Crystal; Space group; Functional; Volume per atom [Å³/atom]
ZrTiTa2Ge2; Cmcm; DFT-PBEsol; 17.5
Ir4Rh6Ni3Pt; No. 1; DFT-PBEsol; 13.2
Si11Ge; No. 5; GAM; 18.2
TiV3Rh4; I4/mmm; MACE-MPA-0 (machine-learned potential); 14.0
Pd2Ag7; No. 162; PET-OMat-S (machine-learned potential); 17.1
beta-strontium orthosilicate; -; DFT-HSE06; 14.1
Cs3Au2Br; P4/mmm; DFT-r2SCAN; 39.8
Rb2TaCl6; Fm-3m; PET-MAD-S 1.6 (machine-learned potential); 28.3
NaBe4P3; No. 12; DFT-PBEsol; 14.2
SrHN; No. 107; DFT-r2SCAN; 14.3
MgIn2P2; No. 194; DFT-r2SCAN; 22.8
YScCr2O8; No. 119; DFT-r2SCAN; 12.4
V5Cr4Zn; P4/mmm; DFT-PBEsol; 12.2
Pb6Sn2Te3S5; No. 8; PET-MAD-S 1.6 (machine-learned potential); 30.4
BaSr3Bi2S; I4mm; SOGGA; 37.5
LiAl3Cu12; No. 229; SevenNet-l3i5 (machine-learned potential); 12.4